Computed values

formula  space group  functional  minimum optical phonon frequency ω_min at the Γ point (imaginary modes negative) [cm-1]  ρ_ph(300 K) in the ab plane [μΩ cm]  c-axis resistivity due to electron-phonon scattering at 300 K [μΩ cm]  electron-phonon coupling strength λ  electron MFP at 300 K [nm]
LaSc2InN  P4/mmm  DFT (PBEsol)  58.69  36.11  38.85  0.260  6.203